Simulation summary

Formula & Symmetry & Functional & Remark & Mixing energy relative to GaP and AlP in the F-43m structure [meV per atom] \\
\hline
AlGa3P4 & P-43m & HSEsol & doubtful: it includes the strain energy of another functional's geometry & 2.486 \\
GaAlP$_2$ & P-4m2 & PET-OMat-S (machine-learned potential) & - & 1.282 \\